Simulation summary

cubic GaP, Si incorporated on the Ga sublattice complexed with the P vacancy, charge +1, spin 1/2, about Cs symmetry, nucleus: P with 1 Si at 2.29 Å and 3 Ga at 2.39 Å, 2.29 Å from the atom with the most spin | DFT-HSE06 (remark: this charge is never the stable one; the isotropic part lacks core polarization) | isotropic ³¹P hyperfine coupling a: 50.7 MHz | axial ³¹P hyperfine coupling b (A∥ = a + 2b): 13.3 MHz